cleavage of Si2H6* to 2 SiH3* on Si-terminated NbSi2(10-12) at 7.8 CH3O nm⁻² precoverage, 1.53 nm² cell
functional: r²SCAN+rVV10//rev-vdW-DF2
remark: the same calculation in rev-vdW-DF2 missed its lab check on clean surfaces' barriers; the surface itself rearranges; the layer rearranges into a higher form than its reference, and a lower one may exist; the barrier may be too low, as DFT didn't follow the whole path
reverse activation barrier from the separately adsorbed products: 2.85 eV

non-crystalline HfO2 bearing 6.7 surface OH groups per nm², reaction O-H* + Si2Cl6 → O-Si(SiCl3)Cl2* + HCl (first ligand exchange; SiCl3 = trichlorosilyl), 1.19 nm² cell
functional: r²SCAN+rVV10
remark: one patch of a glass that a learned potential made; other bonds change too; the saddle covers only part of the step
change in outward dipole moment per cell from the initial surface to the transition state: -0.64 e Å
Hirshfeld net atomic charge of the reacting oxygen in the activated complex: -0.26 e
Hirshfeld net atomic charge of the reacting hydrogen in the activated complex: 0.13 e
Hirshfeld net atomic charge of the reacting silicon in the activated complex: 0.32 e
Hirshfeld net atomic charge of the reacting chlorine in the activated complex: -0.25 e

cubic gallium(III) arsenide (#216), C_Ga at the Ga core of the Frank partial bounding an intrinsic stacking fault, Burgers vector 1/3⟨111⟩, line along ⟨110⟩, fault plane (111), lowest core structure found, one defect per 16.0 Å of line
functional: dielectric-dependent r²SCAN hybrid on r²SCAN geometries
remark: the same calculation in r2SCAN missed its lab check in Si; includes the potential of a charged line, which depends on the cell
defect–dislocation binding energy at midgap EF, q = -1 at the core and q = +1 in the bulk, positive for attraction: 1.94 eV

hexagonal IrAl3 (#194), free-standing wire, 0.43 nm across and running along [2-1-10],, 4 atoms per repeat, as Al3Ir
functional: r²SCAN
remark: this method missed its lab check on elements' work functions; magnetic here, unlike the bulk, perhaps spuriously
work function: 3.81 eV

ferroelectric orthorhombic ZrO2 (space group Pca21) with 3.12% of the anion sites occupied by N and 3.12% by F, stress-free, Zr32O60N2F2 cell, uniform polarization reversal with oxygen crossing the cation planes, through Pbcm
functional: r²SCAN+rVV10
cell volume per cation at the saddle point: 33.39 Å3
calculated band gap Eg (at the transition state): 4.1 eV

Mg3CdTe4 (P-43m), Si on Cd's site, an ordered alloy
functional: r²SCAN+rVV10 with HSE06 band edges
remark: spin-orbit coupling matters here, and is left out; a charge may not be stable; the host's gap may be too narrow
(0/-) defect level above the top of the valence band: 2.68 eV
(0/-) defect level below the bottom of the conduction band: 0.07 eV

amorphous 2:1:3 indium-gallium-zinc oxide, O atom (neighbours In at 2.05 Å (which has 5 O), In at 2.09 Å (6 O), In at 2.11 Å (6 O); 2.95 Å from the defect) at interstitial H (charge -1; as H on metal; nearest metals Zn at 1.7 Å, In at 1.9 Å, Zn at 2.9 Å, Zn at 3.4 Å and Ga at 3.5 Å)
functional: r²SCAN
remark: such values missed their lab check; a learned potential made the glass; usually not the lowest form at this charge; includes a lasting rearrangement of the glass
C_Q(¹⁷O): 4.41 MHz
EFG tensor asymmetry: 0.39

amorphous 1:2:1 indium-gallium-zinc oxide, Ga atom (bonded to 4 O; 3.11 Å from the defect) (the higher in coupling of 2 such) at interstitial H (charge -1; as H on metal; nearest metals In at 1.7 Å, Ga at 2.5 Å, Ga at 3.1 Å, Ga at 3.1 Å and In at 3.2 Å)
functional: LAK on r²SCAN geometries
remark: such values missed their lab check; a learned potential made the glass; usually not the lowest form at this charge
C_Q(⁷¹Ga): 18.3 MHz

regular Al-O bond near the interface of Al2O3-covered Ge(001), 0.9 Å into the amorphous Al2O3 from interface 1, the upper (001) face of Ge against Al2O3, total charge 0, reaction: Al-O + HF → Al-F + H-O
functional: r²SCAN
remark: one path at one site in one model; the end is hardly a minimum; not checked against measurements
reaction energy, ΔE: 0.98 eV

4H-SiC(0001), with one OH on each top Si atom, ordered monolayer of the silanetriol C11H26O3Si (O-H* + R-Si(OH)3 → O-Si(OH)2R* + H2O, R = undecyl)
functional: r²SCAN+rVV10 on rev-vdW-DF2 geometries
remark: not checked against measurements; on the hexagonally stacked one of this polytype's two terraces; the silanes aren't cross-linked; a small difference, which magnifies errors
energy change per molecule added on taking the packing density from 3.49 to 4.07 per nm² (negative if energy is released): -1.6 eV
energy change per molecule added on taking the packing density from 4.07 to 4.88 per nm² (negative if energy is released): 2.3 eV

monoclinic BiSbTe3 (#10), Be at the Sb position, an ordered alloy, with the pure elements as reservoirs
functional: HSE06
remark: an unsure finite-size correction; not checked against measurements
defect formation energy at mid-gap: 0.04 eV
energetically most favorable charge state, Fermi level halfway between VBM and CBM: -1 e
E_form at the VBM (q = -1): 0.35 eV

amorphous In-Ga-Zn oxide (In:Ga:Zn = 1:1:4), Zn atom (bonded to 4 O; 3.68 Å from the defect) (the lower in coupling of 2 such) at interstitial H (charge +1; as a hydroxyl; nearest metals Zn at 2.4 Å, Zn at 2.5 Å, Zn at 2.5 Å, Zn at 2.7 Å and In at 3.2 Å)
functional: r²SCAN
remark: such values missed their lab check; a learned potential made the glass; the sign means little, as η is near 1
⁶⁷Zn C_Q: 14.3 MHz
EFG tensor asymmetry: 0.99